Simulation summary

Calculations on CrPuO3 (Pnma) with r2SCAN+U yield an average partial charge on chromium by Bader partitioning of 1.85 e, an average partial charge on plutonium by Bader partitioning of 2.12 e and an average partial charge on oxygen by Bader partitioning of -1.32 e.
Calculations on the nickel zinc silicide Ni2ZnSi2 (P-3m1) with r²SCAN yield an average partial charge on nickel by Bader partitioning of -0.56 e, an average partial charge on zinc by Bader partitioning of 0.40 e and an average partial charge on silicon by Bader partitioning of 0.36 e.
With r²SCAN, we obtain for intermetallic Rh5PdAl6 (Immm) an average partial charge on rhodium by Bader partitioning of -2.13 e, an average partial charge on palladium by Bader partitioning of -1.67 e and an average partial charge on aluminum by Bader partitioning of 2.05 e.
With r²SCAN, we obtain for Sc2Rh (Fd-3m) an average partial charge on scandium by Bader partitioning of 1.29 e and an average partial charge on rhodium by Bader partitioning of -2.32 e.
With r2SCAN+rVV10, we obtain for SnHgCu2Te2S2 (Fmm2) an average partial charge on copper by Bader partitioning of 0.39 e, an average partial charge on mercury by Bader partitioning of 0.33 e, an average partial charge on tin by Bader partitioning of 1.12 e, an average partial charge on tellurium by Bader partitioning of -0.32 e and an average partial charge on sulfur by Bader partitioning of -0.80 e.
With r²SCAN, we obtain for intermetallic La3InSn3 (C2/m) an average partial charge on lanthanum by Bader partitioning of 1.31 e, an average partial charge on indium by Bader partitioning of -0.48 e and an average partial charge on tin by Bader partitioning of -1.15 e.
Calculations on the sodium gold selenide NaAuSe2 (P21/c) with r²SCAN yield an average partial charge on sodium by Bader partitioning of 0.86 e, an average partial charge on gold by Bader partitioning of 0.16 e and an average partial charge on selenium by Bader partitioning of -0.51 e.
With r²SCAN, we obtain for the copper nickel chromium selenide CuNiCr4Se8 (F-43m) an average partial charge on copper by Bader partitioning of 0.49 e, an average partial charge on nickel by Bader partitioning of 0.60 e, an average partial charge on chromium by Bader partitioning of 1.24 e and an average partial charge on selenium by Bader partitioning of -0.76 e.
Calculations on intermetallic MgPd2Bi (P4/mmm) with r²SCAN yield an average partial charge on magnesium by Bader partitioning of 1.59 e, an average partial charge on palladium by Bader partitioning of -0.94 e and an average partial charge on bismuth by Bader partitioning of 0.29 e.
With r²SCAN, we obtain for the palladium gallium boride Pd6Ga2B (Fm-3m) an average partial charge on palladium by Bader partitioning of -0.27 e, an average partial charge on gallium by Bader partitioning of 0.62 e and an average partial charge on boron by Bader partitioning of 0.40 e.
With r2SCAN+rVV10, we obtain for the strontium palladium arsenide Sr2Pd2As (C2/m) an average partial charge on strontium by Bader partitioning of 1.37 e, an average partial charge on palladium by Bader partitioning of -0.93 e and an average partial charge on arsenic by Bader partitioning of -0.87 e.
With r²SCAN, we obtain for GaLaOS2 (Pca21) an average partial charge on lanthanum by Bader partitioning of 2.10 e, an average partial charge on gallium by Bader partitioning of 1.31 e, an average partial charge on oxygen by Bader partitioning of -1.34 e and an average partial charge on sulfur by Bader partitioning of -1.03 e.
With r²SCAN, we obtain for the calcium indium tin nitride Ca2InSnN (P4/mmm) an average partial charge on calcium by Bader partitioning of 1.38 e, an average partial charge on indium by Bader partitioning of 0.46 e, an average partial charge on tin by Bader partitioning of -1.50 e and an average partial charge on nitrogen by Bader partitioning of -1.72 e.
Calculations on the mercury palladium fluoride HgPdF4 (P21/c) with r²SCAN yield an average partial charge on mercury by Bader partitioning of 1.36 e, an average partial charge on palladium by Bader partitioning of 1.33 e and an average partial charge on fluorine by Bader partitioning of -0.67 e.
With r2SCAN+rVV10, we obtain for C2H4CdCl2N4 (P21/c) an average partial charge on cadmium by Bader partitioning of 1.27 e, an average partial charge on carbon by Bader partitioning of 1.79 e, an average partial charge on nitrogen by Bader partitioning of -1.37 e, an average partial charge on hydrogen by Bader partitioning of 0.49 e and an average partial charge on chlorine by Bader partitioning of -0.67 e.
With r2SCAN+rVV10, we obtain for Ba10N5AtBr4 (R-3m) an average partial charge on barium by Bader partitioning of 1.34 e, an average partial charge on nitrogen by Bader partitioning of -1.86 e, an average partial charge on astatine by Bader partitioning of -0.76 e and an average partial charge on bromine by Bader partitioning of -0.82 e.
Calculations on BeAlF5 (C2/c) with r²SCAN yield an average partial charge on beryllium by Bader partitioning of 1.79 e, an average partial charge on aluminum by Bader partitioning of 2.65 e and an average partial charge on fluorine by Bader partitioning of -0.89 e.
With r²SCAN, we obtain for intermetallic La2IrCuSn4 (Amm2) an average partial charge on lanthanum by Bader partitioning of 1.52 e, an average partial charge on iridium by Bader partitioning of -1.52 e, an average partial charge on copper by Bader partitioning of -0.51 e and an average partial charge on tin by Bader partitioning of -0.25 e.
With r²SCAN, we obtain for PdSbO4 (Cmmm) an average partial charge on palladium by Bader partitioning of 1.41 e, an average partial charge on antimony by Bader partitioning of 2.98 e and an average partial charge on oxygen by Bader partitioning of -1.10 e.
With r²SCAN, we obtain for GaInNi2Co2Mn2 (P-4m2) an average partial charge on manganese by Bader partitioning of 0.56 e, an average partial charge on cobalt by Bader partitioning of -0.29 e, an average partial charge on nickel by Bader partitioning of -0.50 e, an average partial charge on indium by Bader partitioning of 0.25 e and an average partial charge on gallium by Bader partitioning of 0.21 e.
With r²SCAN, we obtain for the nickel zinc germanide Ni6Zn5Ge (Immm) an average partial charge on nickel by Bader partitioning of -0.22 e, an average partial charge on zinc by Bader partitioning of 0.25 e and an average partial charge on germanium by Bader partitioning of 0.05 e.
Calculations on the erbium nickel silicide Er2Ni3Si5 (Ibam) with r²SCAN yield an average partial charge on erbium by Bader partitioning of 1.61 e, an average partial charge on nickel by Bader partitioning of -0.86 e and an average partial charge on silicon by Bader partitioning of -0.13 e.
Calculations on Zr4PTe5 (C2/m) with r2SCAN+rVV10 yield an average partial charge on zirconium by Bader partitioning of 1.67 e, an average partial charge on phosphorus by Bader partitioning of -2.03 e and an average partial charge on tellurium by Bader partitioning of -0.93 e.
Calculations on the lithium bismuth scandium sulfide Li3Bi2ScS6 (C2/m) with r²SCAN yield an average partial charge on lithium by Bader partitioning of 0.91 e, an average partial charge on bismuth by Bader partitioning of 1.39 e, an average partial charge on scandium by Bader partitioning of 1.89 e and an average partial charge on sulfur by Bader partitioning of -1.23 e.
Calculations on the potassium zinc tin phosphide K2Zn3SnP4 (Cm) with r²SCAN yield an average partial charge on potassium by Bader partitioning of 0.78 e, an average partial charge on zinc by Bader partitioning of 0.63 e, an average partial charge on tin by Bader partitioning of 0.98 e and an average partial charge on phosphorus by Bader partitioning of -1.10 e.
With r²SCAN, we obtain for Pr7Co6Al7 (P4/mbm) an average partial charge on praseodymium by Bader partitioning of 1.19 e, an average partial charge on cobalt by Bader partitioning of -1.66 e and an average partial charge on aluminum by Bader partitioning of 0.23 e.
With r²SCAN, we obtain for Y4PdCu3 (Pmm2) an average partial charge on yttrium by Bader partitioning of 1.54 e, an average partial charge on palladium by Bader partitioning of -1.81 e and an average partial charge on copper by Bader partitioning of -1.45 e.
Calculations on intermetallic Mg5Au2Sn2 (Cmce) with r²SCAN yield an average partial charge on magnesium by Bader partitioning of 1.55 e, an average partial charge on gold by Bader partitioning of -2.23 e and an average partial charge on tin by Bader partitioning of -1.64 e.
With r²SCAN, we obtain for Na2Nb2(P2O7)3 (P63/m) an average partial charge on sodium by Bader partitioning of 0.90 e, an average partial charge on niobium by Bader partitioning of 3.04 e, an average partial charge on phosphorus by Bader partitioning of 3.89 e and an average partial charge on oxygen by Bader partitioning of -1.49 e.
Calculations on C10H10N2O8S2Zn (P-1) with r2SCAN+rVV10 yield an average partial charge on nitrogen by Bader partitioning of -1.37 e, an average partial charge on hydrogen by Bader partitioning of 0.23 e, an average partial charge on zinc by Bader partitioning of 1.42 e, an average partial charge on carbon by Bader partitioning of 0.22 e, an average partial charge on oxygen by Bader partitioning of -1.41 e and an average partial charge on sulfur by Bader partitioning of 4.05 e.
Calculations on the iron cobalt germanide Fe2Co3Ge (P-3m1) with r²SCAN yield an average partial charge on iron by Bader partitioning of 0.37 e, an average partial charge on cobalt by Bader partitioning of -0.19 e and an average partial charge on germanium by Bader partitioning of -0.16 e.
Calculations on intermetallic ZrPt3 (P63/mmc) with r²SCAN yield an average partial charge on zirconium by Bader partitioning of 1.95 e and an average partial charge on platinum by Bader partitioning of -0.65 e.